Computed values

According to r2SCAN + transition-state theory, interstitial O in non-crystalline Ga-Zn oxide of metal ratio Ga:Zn = 1:5 (per-site values, averaged) (remark: a learned potential made the glass; not checked against measurements; it may sooner change its charge at most sites; a lower hop is often missed) has a log10 of the lowest-barrier hop's rate per second (charge 0, the O-O bond passes to another pair of O, at 100 °C) of -0.6, a log10 of the lowest-barrier hop's rate per second (charge 0, the O-O bond passes to another pair of O, at 250 °C) of 3.4 and a log10 of the lowest-barrier hop's rate per second (charge 0, the O-O bond passes to another pair of O, at 400 °C) of 5.6.

According to HSE06 (relaxed in HSE06) + transition-state theory with r2SCAN prefactors, interstitial H in non-crystalline Sn-Zn oxide of metal ratio Sn:Zn = 1:1 (per-site values, averaged) (remark: a learned potential made the glass; not checked against measurements; in r2SCAN it would probably ionise first at some sites) has a log10 of the lowest-barrier hop's rate per second (charge -1, H moves among the metals, at 100 °C) of 0.5, a log10 of the lowest-barrier hop's rate per second (charge -1, H moves among the metals, at 250 °C) of 4.1 and a log10 of the lowest-barrier hop's rate per second (charge -1, H moves among the metals, at 400 °C) of 6.1.

At the HSE06 (relaxed in HSE06) + transition-state theory with r2SCAN prefactors level, interstitial H in amorphous In-Ga oxide (In:Ga = 1:2) (mean over sites) (remark: a learned potential made the glass; not checked against measurements; leaves out hops that are too fast for the theory, which lowers the mean) shows a log10 of the lowest-barrier hop's rate per second (charge +1, the proton moves to another O, at 250 °C) of 6.0 and a log10 of the lowest-barrier hop's rate per second (charge +1, the proton moves to another O, at 400 °C) of 7.6.

At the r2SCAN + transition-state theory level, fluorine substituting for oxygen in amorphous indium gallium zinc oxide (In:Ga:Zn = 3:1:1) (per-site values, averaged) (remark: a learned potential made the glass; not checked against measurements; a lower hop is often missed; one hop doesn't show how mobile it is) shows a log10 of the lowest-barrier hop's rate per second (charge +1, F moves to another place, at 100 °C) of -6.9, a log10 of the lowest-barrier hop's rate per second (charge +1, F moves to another place, at 250 °C) of -1.2 and a log10 of the lowest-barrier hop's rate per second (charge +1, F moves to another place, at 400 °C) of 1.9.

At the DD-PBE0 + transition-state theory with r2SCAN prefactors level, interstitial F in non-crystalline Ga-Zn oxide of metal ratio Ga:Zn = 1:1 (per-site values, averaged) (remark: a learned potential made the glass; not checked against measurements; a lower hop is often missed; one hop doesn't show how mobile it is) shows a log10 of the lowest-barrier hop's rate per second (charge -1, F moves to another place, at 100 °C) of -1.5, a log10 of the lowest-barrier hop's rate per second (charge -1, F moves to another place, at 250 °C) of 2.7 and a log10 of the lowest-barrier hop's rate per second (charge -1, F moves to another place, at 400 °C) of 5.0.

According to DD-PBE0 + transition-state theory with r2SCAN prefactors, H interstitial in amorphous In-Si-Zn-O (In:Si:Zn = 3:1:2) (per-site values, averaged) (remark: a learned potential made the glass; not checked against measurements; in r2SCAN it would probably ionise first at some sites) has a log10 of the lowest-barrier hop's rate per second (charge -1, H moves among the metals, at 100 °C) of 1.7, a log10 of the lowest-barrier hop's rate per second (charge -1, H moves among the metals, at 250 °C) of 5.0 and a log10 of the lowest-barrier hop's rate per second (charge -1, H moves among the metals, at 400 °C) of 6.8.

According to HSE06 (relaxed in HSE06) + transition-state theory with r2SCAN prefactors, an O vacancy with one H inside, in amorphous InTaO (cation ratio In:Ta = 5:1) (per-site values, averaged) (remark: a learned potential made the glass; not checked against measurements; in r2SCAN it would probably ionise first at some sites) has a log10 of the lowest-barrier hop's rate per second (charge +1, H moves among the metals, at 100 °C) of -2.7, a log10 of the lowest-barrier hop's rate per second (charge +1, H moves among the metals, at 250 °C) of 1.8 and a log10 of the lowest-barrier hop's rate per second (charge +1, H moves among the metals, at 400 °C) of 4.4.

At the r2SCAN + transition-state theory level, H interstitial in amorphous In-Mg-Zn-O (In:Mg:Zn = 3:1:2) (per-site values, averaged) (remark: a learned potential made the glass; not checked against measurements) shows a log10 of the lowest-barrier hop's rate per second (charge +1, the proton moves to another O, at 100 °C) of 6.5, a log10 of the lowest-barrier hop's rate per second (charge +1, the proton moves to another O, at 250 °C) of 8.2 and a log10 of the lowest-barrier hop's rate per second (charge +1, the proton moves to another O, at 400 °C) of 9.2.

According to r2SCAN + transition-state theory, interstitial H in amorphous In-Si oxide (In:Si = 5:1) (mean over sites) (remark: a learned potential made the glass; not checked against measurements; in r2SCAN it would probably ionise first at some sites) has a log10 of the lowest-barrier hop's rate per second (charge -1, H moves among the metals, at 100 °C) of 2.5, a log10 of the lowest-barrier hop's rate per second (charge -1, H moves among the metals, at 250 °C) of 5.5 and a log10 of the lowest-barrier hop's rate per second (charge -1, H moves among the metals, at 400 °C) of 7.1.